First-principles data

Task: estimate the DFT (r2SCAN) result for a neutral v_S center (site 5 of 9) in W₃Ta₂S₉Se (space group R3m, no. 160) (45-atom cell).
Answer: average DOS within approximately ±0.4 eV of the Fermi level 0.231 states/eV per atom

Q: What does r2SCAN+rVV10 give for a Ni_Si center in Heusler-type trimanganese silicide (1 in 8) (remark: doubtful: the cells may be in different spin or electronic states, so their differences needn't come from the stated change)?
A: The average DOS within approximately ±0.4 eV of the Fermi level is 0.624 states/eV per atom, the spin polarization P close to the Fermi level is 37.73 %, the net spin magnetic moment per cell is 56.06 μB and the maximum atom-resolved spin moment is 3.230 μB.